YSc₂AlN₄ [P2/m]; r²SCAN; calculated maximum bandgap in the neighbourhood of the Fermi energy: 0.722 eV; calculated highest occupied to lowest unoccupied eigenvalue gap: 0.722 eV
Ta₃Ge₄Si₂ [C2]; optB88-vdW; calculated band gap E_g: 0.0 eV